## hexagonal krypton (Kr) (P6_3/mmc, hexagonal), at 8 GPa
rev-vdW-DF2 results
mean atomic volume: 28 Å^3/atom

## monoclinic ordered Mg0.25Cd0.75Se (P2_1/m, monoclinic)
DFT-r2SCAN results
calculated energy gap: 0.4 eV

## cubic Ca3CoO (Pm-3m, cubic), spins parallel
PBEsol+SOC results
magnetization M: 0.2 μB per atom

## trigonal Li2Se2Sr (P-3m1, trigonal)
DFT-PBEsol results
single-crystal elastic constant C13: 23.74 GPa
single-crystal elastic constant C33: 77.40 GPa
single-crystal elastic constant C44: 29.80 GPa
Poisson's ratio (Hill): 0.219
longitudinal sound speed in the polycrystalline material: 4.455 km/s
isotropic aggregate V_S: 2.672 km/s

## rhombohedral HNbSSe (R3m, rhombohedral), -4.5% uniaxial strain along [11-20]
PET-OMat-S+D3(BJ) (machine-learned potential) results
mean atomic volume: 15 Å^3/atom

## hcp copper (P6_3/mmc, hexagonal), +4.5% biaxial strain in the (0001) plane
GFN1-xTB (tight binding) results
remark: without LO-TO splitting
highest optical phonon frequency at Γ: 156 cm⁻¹

## Sr4CuAg3Zn2 (Cm)
r2SCAN+D3(BJ) results
DOS within ~0.2 eV of E_F: 0.469 states/eV per atom

## orthorhombic Se3SiYb4 (Cmmm, orthorhombic)
DFT-PBEsol results
ΔE vs. I4/mmm order: -0.910 meV/atom